Computed values

compound, system, theory, remark, result
"gallium zinc oxide (amorphous, 5 Ga per 1 Zn)", "102 O atoms, defect-free, melt-quenched sample 5", r2SCAN with semicore states, such values missed their lab check; a learned potential made the glass, mean size of the quadrupole coupling C_Q of ¹⁷O (over all) 5.02 MHz; mean size of the quadrupole coupling C_Q of ¹⁷O (over the 89 bonded to 3 metals) 5.29 MHz; mean size of the quadrupole coupling C_Q of ¹⁷O (over the 11 bonded to 4 metals) 2.87 MHz
amorphous In-Ga-Zn oxide (In:Ga:Zn = 1:3:6), defect-free, r2SCAN with semicore states, such values missed their lab check; a learned potential made the glass, mean size of the quadrupole coupling C_Q of ¹⁷O (mean over 8 quenched samples) 3.59 MHz; mean size of the quadrupole coupling C_Q of ¹⁷O (lowest of 8 quenched samples) 3.25 MHz; mean size of the quadrupole coupling C_Q of ¹⁷O (highest of 8 quenched samples) 3.85 MHz; scatter (1σ) of the mean size of the quadrupole coupling C_Q of ¹⁷O (over 8 quenched samples) 0.21 MHz; mean size of the quadrupole coupling C_Q of ⁶⁷Zn (mean over 8 quenched samples) 23.1 MHz; mean size of the quadrupole coupling C_Q of ⁶⁷Zn (lowest of 8 quenched samples) 21.2 MHz
amorphous InGaZnO_x (In/Ga/Zn molar ratio 1/4/1), "102 O atoms, defect-free, melt-quenched sample 5", LAK on r2SCAN geometries, such values missed their lab check; a learned potential made the glass, mean size of the quadrupole coupling C_Q of ¹⁷O (over all) 4.40 MHz; mean size of the quadrupole coupling C_Q of ¹⁷O (over the 78 bonded to 3 metals) 4.87 MHz; mean size of the quadrupole coupling C_Q of ¹⁷O (over the 24 bonded to 4 metals) 2.86 MHz
"gallium zinc oxide (amorphous, 1 Ga per 5 Zn)", "78 O atoms, defect-free, melt-quenched sample 6", r2SCAN with semicore states, such values missed their lab check; a learned potential made the glass, mean size of the quadrupole coupling C_Q of ¹⁷O (over all) 2.86 MHz; mean size of the quadrupole coupling C_Q of ¹⁷O (over the 17 bonded to 3 metals) 4.26 MHz; mean size of the quadrupole coupling C_Q of ¹⁷O (over the 59 bonded to 4 metals) 2.45 MHz
amorphous In-Zn oxide (In:Zn = 2:1), "96 O atoms, defect-free, quenched sample 4", LAK on r2SCAN geometries, such values missed their lab check; a learned potential made the glass, mean size of the quadrupole coupling C_Q of ¹⁷O (over all) 2.59 MHz; mean size of the quadrupole coupling C_Q of ¹⁷O (over the 24 bonded to 3 metals) 3.99 MHz; mean size of the quadrupole coupling C_Q of ¹⁷O (over the 68 bonded to 4 metals) 2.14 MHz; mean size of the quadrupole coupling C_Q of ¹⁷O (over the 4 bonded to 5 metals) 1.68 MHz
amorphous In-Ga-Zn oxide (In:Ga:Zn = 5:1:6), "90 O atoms, defect-free, quenched sample 6", r2SCAN with semicore states, such values missed their lab check; a learned potential made the glass, mean size of the quadrupole coupling C_Q of ¹⁷O (over all) 2.91 MHz; mean size of the quadrupole coupling C_Q of ¹⁷O (over the 24 bonded to 3 metals) 4.06 MHz; mean size of the quadrupole coupling C_Q of ¹⁷O (over the 65 bonded to 4 metals) 2.49 MHz
"indium zinc oxide (amorphous, 5 In per 1 Zn)", "102 O atoms, defect-free, melt-quenched sample 7", r2SCAN with semicore states, such values missed their lab check; a learned potential made the glass, mean size of the quadrupole coupling C_Q of ¹⁷O (over all) 2.92 MHz; mean size of the quadrupole coupling C_Q of ¹⁷O (over the 30 bonded to 3 metals) 4.28 MHz; mean size of the quadrupole coupling C_Q of ¹⁷O (over the 72 bonded to 4 metals) 2.35 MHz
amorphous Ga-Zn oxide (Ga:Zn = 1:1), "90 O atoms, defect-free, quenched sample 3", LAK on r2SCAN geometries, such values missed their lab check; a learned potential made the glass, mean size of the quadrupole coupling C_Q of ¹⁷O (over all) 3.95 MHz; mean size of the quadrupole coupling C_Q of ¹⁷O (over the 63 bonded to 3 metals) 4.60 MHz; mean size of the quadrupole coupling C_Q of ¹⁷O (over the 27 bonded to 4 metals) 2.43 MHz
amorphous In-Ga-Zn oxide (In:Ga:Zn = 1:2:1), defect-free, LAK on r2SCAN geometries, such values missed their lab check; a learned potential made the glass, mean size of the quadrupole coupling C_Q of ¹⁷O (mean over 8 quenched samples) 3.87 MHz; mean size of the quadrupole coupling C_Q of ¹⁷O (lowest of 8 quenched samples) 3.69 MHz; mean size of the quadrupole coupling C_Q of ¹⁷O (highest of 8 quenched samples) 4.07 MHz; scatter (1σ) of the mean size of the quadrupole coupling C_Q of ¹⁷O (over 8 quenched samples) 0.14 MHz; mean size of the quadrupole coupling C_Q of ⁶⁷Zn (mean over 8 quenched samples) 23.0 MHz; mean size of the quadrupole coupling C_Q of ⁶⁷Zn (lowest of 8 quenched samples) 18.2 MHz